First-principles data

Crystal & Symmetry & Case & Theory & Remark & ΔE_sub [eV] \\
\hline
triclinic copper tungstate & - & Cu-site Rh (RhCu), 1 of 4 replaced & BLYP & not the ground state; doubtful: it includes the strain energy of another functional's geometry & -0.8 \\
ZnGa2Se4 & P-42m & As substituting for Se, 1 in 16 & LDA & doubtful: it includes the strain energy of another functional's geometry & 1.7 \\
3R-copper aluminum oxide & - & Cu-site Sb (SbCu), 1 of 13 replaced & TM & doubtful: it includes the strain energy of another functional's geometry & 0.7 \\
ZrPt3Al2 & P63/mmc & Si substituting for Al, 1 in 12 & HSE06 & - & 1.0 \\
chalcopyrite zinc germanium arsenide & - & As-site Cl (ClAs), 1 of 16 replaced & r2SCAN+rVV10 & doubtful: it includes the strain energy of another functional's geometry & 0.7 \\
Ba3CaTa2O9 & P-3m1 & W substituting for Ta, 1 in 6 & PBEsol & - & 3.3 \\
In3GaTeSe3 & Cm & Te-site S (STe) (next to 3 In), 1 of 6 replaced & r2SCAN+D3(BJ) & - & -0.9 \\
infinite-layer SrCuO2 & - & Sr-site Re (ReSr), 1 of 8 replaced & r2SCAN & - & 5.1 \\
stannite Cu2HgGeS4 & I-42m & Si substituting for Hg, 1 in 4 & LDA & doubtful: it includes the strain energy of another functional's geometry & 0.7 \\
MgNiP & P63/mmc & Se substituting for P, 1 in 8 & PBEsol & - & 0.2 \\
cubic Laves phase NbCr2 & - & Nb-site In (InNb), 1 of 8 replaced & GAM & - & 0.8 \\
intermetallic Au8Al3 & R-3c & Al-site Si (SiAl) (site 3 of 3), 1 of 12 replaced & optPBE-vdW & doubtful: it includes the strain energy of another functional's geometry & 1.7 \\
intermetallic Ra2CaBi2 & Cc & Ra-site Cs (CsRa) (5-fold site), 1 of 12 replaced & PET-MAD-S 1.6 (machine-learned potential) & - & 0.8 \\
ordered W0.5Mo2.5Al & P-4m2 & W-site Ti (TiW), 1 of 4 replaced & MS-PBEl & doubtful: it includes the strain energy of another functional's geometry & -0.6 \\
2H-niobium diselenide & - & Nb-site Al (AlNb), 1 of 8 replaced & N12 & doubtful: it includes the strain energy of another functional's geometry & 2.6 \\
Nb3Te4 & P63/m & Br substituting for Te (6-fold site), 1 in 16 & PET-OMAD-S (machine-learned potential) & - & 0.4 \\